First-principles data

compound & case & functional & remark & Δσ_ITS relative to the perfect crystal pulled along the same direction in its primitive cell [%] \\
\hline
(10-13)[1-210] symmetric tilt grain boundary in hcp Ru & boundary-normal tension at 0 K under lateral constraint, 44-site bicrystal cell (narrowest 2.7 Å across), GB-to-GB distance 13 Å & DFT-PBEsol & not checked against measurements; too small to tell from the scatter between runs & -6.1 \\